According to B3LYP-D4/C-PCM with 12 explicit outer waters, aqueous [Hg(H2O)6]²⁺ (octahedral, singlet) has a ⟨r(Hg–OH2)⟩ of 2.422 Å, a mean count of donated hydrogen bonds to outer-sphere water of 11 and an average number of H-bonds accepted from outer-shell waters of 3.5.